Ruddlesden-Popper Ca₃Ti₂O₇, Cl_O, 8b position, fractional coordinates 0.2, 0.19, 0.52, optimal growth conditions for forming the defect by r2SCAN with HSE06 band edges (remark: further charges may be stable) => E_f(q = 0, EF = E_VBM) 1.21 eV